Calculated properties

molybdenum disilicide (I4/mmm, #139), (001) cleavage through a layer of substitutional V on Mo sites, C11b structure, 2.44 V per nm² or 1 per 4 primitive cells of the plane, neutral cell, cut between atomic planes 1.33 Å apart, with Si outermost on both sides / r2SCAN meta-GGA / largest atomic magnetic moment (at a rigid opening of 2.2 Å): 0.76 μB / largest atomic magnetic moment (rigidly separated, far apart): 0.84 μB
Cu(Bi) Σ11 (332)/[1-10] symmetric tilt grain boundary, fcc Cu host with Bi at the boundary, substituting for Cu 3.6 Å from the boundary plane, one solute atom per 1.20 nm² / r2SCAN meta-GGA (remark: this method missed its lab check) / segregation energy from a substitutional site in bulk Cu (negative if bound): -0.61 eV
gaseous Al(NEtMe)3, name: tris(ethylmethylamido)aluminium / binary-encounter-Bethe (BEB) theory on Hartree-Fock orbitals with an ωB97M-V threshold (remark: this method missed its lab check) / peak total electron-impact ionization cross section: 34.1 Å²
amorphous In-Ga-Zn oxide (In:Ga:Zn = 1:4:1), O atom (bonded to 1 In, 1 Ga and 1 Zn; 3.69 Å from the defect) at interstitial H (charge +1; as a hydroxyl; nearest metals Ga at 2.3 Å, In at 2.5 Å, In at 2.5 Å, Ga at 2.6 Å and Ga at 2.8 Å) / r2SCAN meta-GGA (remark: not checked against measurements; a learned potential made the glass; without the cell's charged background, about 0.2 eV higher per unit of positive charge; with the core hole its sign may differ) / initial-state O 1s binding-energy shift (relative to its element's mean in the defect-free film): -0.31 eV / initial-state O 1s binding-energy shift (relative to the same atom without the defect): 0.23 eV
excess Zr atom in non-crystalline InGaZnO4, charge +4, mean over cells / HSE06 on r2SCAN geometries (remark: not checked against measurements; a learned potential made the glass; a lower path may be missing) / barrier to migrate 10 Å from its lowest site: 4.05 eV
amorphous InGaZnO_x (In/Ga/Zn molar ratio 1/3/6), O atom (bonded to 3 Ga; 3.06 Å from the defect) at an O vacancy (charge +2; the missing O was bonded to 1 Ga and 3 Zn; nearest metals Ga at 2.0 Å, Zn at 2.1 Å, Zn at 2.7 Å, Zn at 2.8 Å and Ga at 3.4 Å) / LAK on r2SCAN geometries (remark: such values missed their lab check; a learned potential made the glass) / quadrupole coupling C_Q of ¹⁷O: 3.79 MHz
free-standing (100) slab of polar orthorhombic (Pca21) HfO2 with 6 cation layers, polar axis c, with 2 NH3 taken up on each face per 25 Å² cell / PBEsol on r2SCAN+rVV10 geometries (remark: not checked against measurements; the bare film is only metastable; it may have no barrier to the lower form; only metastable) / energy change from the bare film (per NH3 taken up, negative if favorable): -0.913 eV
β-gallium oxide, Hf-Fe pair (Hf_Ga–Fe_Ga), charge +1, spin 5/2, on the Ga site with 6 O at a mean 2.00 Å and the Ga site with 6 O at a mean 2.00 Å, about C1 symmetry, nucleus: Hf with 6 O at 2.01 to 2.15 Å, part of the defect, 3.13 Å from the atom with the most spin / r2SCAN on HSE06 geometries / net spin on the atom (in its Voronoi cell): 0.002 electrons
(110) surface of GaP, otherwise clean, reaction PH3(g) + CH3* → PH2* + CH4(g) (exchange with a surface group; the molecule's H atom bonds to the surface group's C atom, and the rest of the molecule stays on the surface) at a surface Ga atom, a neighbouring P bears H, 1.25 nm² cell / transition-state theory on RPBE//r2SCAN+rVV10 (remark: not checked against measurements) / log10 of the rate of crossing the barrier in s⁻¹ (from the gas at 1 Torr, per free site, 400 °C): -5.8 / log10 of the rate of crossing the barrier in s⁻¹ (from the gas at 1 Torr, per free site, 550 °C): -4.5 / log10 of the rate of crossing the barrier in s⁻¹ (from the gas at 1 Torr, per free site, 700 °C): -3.5
clean AlN(10-10), C atom (bonded to H and 2 C) of intact adsorbed hexafluoroacetylacetone (enol), coverage 1.08 per nm² / r2SCAN on r2SCAN+rVV10 geometries (remark: at best metastable, as a reacted form is lower) / Bader charge of C (ground state): 0.08 e / Bader charge of C (with the core hole, counting its charge): -1.19 e / adsorbate's gain of Bader electrons with the core hole (which overstates the charge transfer): 0.23
zircon-type hafnium silicate, Ti-P pair (Ti_Hf–P_Si), charge -1, spin 1, about Cs symmetry / HSE06 hybrid DFT / net spin on all the Hf atoms: 0.02 electrons / net spin on all the O atoms: 0.21 electrons / net spin on all the P atoms: 0.00 electrons / net spin on all the Si atoms: 0.01 electrons / net spin on all the Ti atoms: 1.74 electrons
chd* → cyclo[CH2CHCHCHCHCH]* + H* on the (0001) facet of Ru precovered with 5.9 Cl per square nanometre, 1.02 nm² cell, chd: 1,3-cyclohexadiene / RPBE//rev-vdW-DF2 (remark: the reactant is unbound in this method, so this means little) / activation barrier from the adsorbed reactant: 0.28 eV
gaseous BCl2(NH3), name: amminedichloroboron / G0W0@ωB97X-D3(BJ)//ωB97X-D3(BJ) (remark: not checked against measurements) / binding energy of occupied level 1 (counted from the highest, with levels of like energy grouped): 6.9 eV / binding energy of occupied level 2 (counted from the highest, with levels of like energy grouped): 10.8 eV / binding energy of occupied level 3 (counted from the highest, with levels of like energy grouped): 11.3 eV / binding energy of occupied level 4 (counted from the highest, with levels of like energy grouped): 11.5 eV / binding energy of occupied level 5 (counted from the highest, with levels of like energy grouped): 11.9 eV / binding energy of occupied level 6 (counted from the highest, with levels of like energy grouped): 12.5 eV
otherwise clean GaN(10-10) having one scandium atom in the nearest like top site not bonded to the site, reaction CH3* + H* → CH4(g) (recombinative desorption) at two bonded surface atoms (Ga-CH3 and N-H), 1.32 nm² cell / ωB97M-V//r2SCAN+rVV10 (remark: r2SCAN+rVV10 missed its lab check on barriers) / activation barrier: 2.65 eV / reverse barrier (from the adsorbed products): 1.38 eV
P21/c Hf0.5Zr0.5O2 with 12.5% of the cations replaced by Y and 6.25% by Mo, stress-free, one quasi-random Hf13Zr13Y4Mo2O64 cell / r2SCAN+rVV10 (remark: not checked against measurements) / Hill bulk modulus: 153 GPa / Hill shear modulus: 88 GPa
slab of Si(100)-(2×1) with one NH2 and one H bonded to every dimer, NH2 lining one side of the row and H the other, etch step (*Si)2(*SiH)Si(NH2) + HF(g) → (*Si)(*SiH)SiF(NH2) + *SiH (HF breaking the Si-Si back bond), 1.18 nm² cell / r2SCAN+rVV10 (remark: this method missed its lab check on barriers) / activation barrier (from the adsorbed state): 1.75 eV / transition-state energy (relative to the separated reactants): 0.95 eV / reverse barrier: 1.72 eV
CCHN on the Co/Si-terminated (110) surface of CoSi2 / rev-vdW-DF2 / shortest bond from adsorbate C to surface Si: 1.84 Å / shortest bond from adsorbate C to surface Co: 1.89 Å / shortest bond from adsorbate N to surface Si: 1.81 Å / C-C bond length within the adsorbate: 1.38 Å / C-H bond length within the adsorbate: 1.10 Å / C-N bond length within the adsorbate: 1.38 Å
4H-SiC (P63mc) doped with titanium to 1.3×10²¹ cm⁻³ (2.78% of the carbon sites), periodic array of neutral dopants, site beside 4 Si (quasi-cubic), at the undoped r2SCAN lattice, site symmetry m, no spin-orbit coupling / r2SCAN meta-GGA (remark: not checked against measurements) / mean energy of the Ti d level in the conduction band (above the valence band edge): 3.08 eV / bottom of the Ti d level in the conduction band (above the valence band edge): 2.72 eV / top of the Ti d level in the conduction band (above the valence band edge): 4.29 eV / filling of the Ti d level in the conduction band: 0.0 % / share on Ti of the Ti d level in the conduction band: 47 %
the aqueous cleavage of the Hf-O bond of Hf(OH)F2-OHf(OH)3 (a cluster model of HfO2) by HF2⁻, 3 further explicit waters, etchant at 1 mol/L, a path on which the metal first binds the new group / r2SCAN-D4/SMD//B3LYP-D4 (remark: this method missed its lab check; the metal has fewer neighbors than in many solids, so may react far more easily than its film; the metal may hold too few waters; ωB97M-V's barriers on metals are below measured ones; forms with a further bridge, which can be much lower, were left out) / Gibbs energy barrier at 25 °C (largest rise from the reactants or any minimum reached first): 56.8 kJ/mol / log10 of the Eyring rate per bond in s⁻¹ (25 °C, 1 mol/L of etchant): 2.8
non-polar orthorhombic (Pbcn) HfO2 with La on 6.25% of the cation sites and Nb on 6.25% of the cation sites, clamped to the polar phase's (001) plane at -2% biaxial strain, in its own lowest orientation, one quasi-random Hf28La2Nb2O64 cell / r2SCAN+rVV10 / volume per cation site: 36.02 Å³ / mean in-plane stress (positive if tensile): -1.8 GPa
amorphous InGaZnO_x (In/Ga/Zn molar ratio 4/1/1), In atom (bonded to 4 O and 1 H; to 5 O without the defect; 1.99 Å from the defect) at an O vacancy with one H 2.5 Å away (charge -1; as H on metal; the missing O was bonded to 4 In; the metals nearest to the vacant site are In at 1.9 Å, In at 2.0 Å, In at 2.0 Å, In at 2.4 Å and In at 3.7 Å) / r2SCAN meta-GGA (remark: such values missed their lab check, which had only other elements; a learned potential made the glass; the structure isn't a minimum in HSE06; it may ionize in a larger cell; metals trap two of the electrons, and in HSE06 such forms are almost never as stable as charge +1; includes a lasting rearrangement of the glass) / quadrupole coupling C_Q of ¹¹⁵In: 281 MHz / field-gradient asymmetry η: 0.65
diffusion of the pair of substitutional C and a vacancy on N sites along the (11-21) twin boundary in WC-type TaN / RPBE (remark: not checked against measurements) / migration barrier (along [1-100]): 3.28 eV / migration barrier (along [11-2-6]): 4.06 eV / migration barrier in the easiest direction minus the bulk's: -0.70 eV / migration barrier in the easiest direction minus the bulk's, plus the segregation energy: -2.01 eV
ditungsten carbide (P-31m, #162), N at an interstitial site (N_i), N takes a site of C and pushes that atom out, under 1 bar each of NH3 and H2, if no compound forms / PBEsol on rescaled r2SCAN geometries (remark: not checked against measurements; the lowest interstitial has a host atom off its site, which may take a high barrier to reach; in the undisturbed crystal it would dissolve less, bind to vacancies more strongly and perhaps move faster) / log10 of the solubility in N atoms per host atom (100 °C): -19.3 / log10 of the solubility in N atoms per host atom (400 °C): -10.1 / log10 of the solubility in N atoms per host atom (800 °C): -5.6
α-cristobalite SiO2(101) with 4.9 NH2 per 100 Å², etch step (*O)Si(OH)3 + H2O(g) → *OH + Si(OH)4(g) (H2O breaking the last Si-O back bond; once the site has reacted with 2 H2O), 1.63 nm² cell / RPBE//r2SCAN+rVV10 (remark: r2SCAN+rVV10 missed its lab check on barriers; a lower path may exist; the surface is metastable, as it has a lower form) / activation barrier (from the adsorbed state): 1.69 eV / transition-state energy (relative to the separated reactants): 1.51 eV / reverse barrier (from the adsorbed products): 1.82 eV